Calculated properties

Compound	Space group	System	Theory	Remark	top zone-centre optical mode [cm-1]
In2C3N6	C2/m	+1.5% uniaxial strain parallel to [100]	GGA-PBEsol	without LO-TO splitting	2093
TaPtCu4	F-43m	-	GGA-PBEsol	without LO-TO splitting	393